r2SCAN meta-GGA predicts that a sheet of HfTa₂Se₆ (C2/m) (2-layer) has a work function of 4.98 eV.
r2SCAN+rVV10+SOC predicts that a sheet of PtNb2Se6 (C2/m) (2 layers) has a work function of 5.25 eV.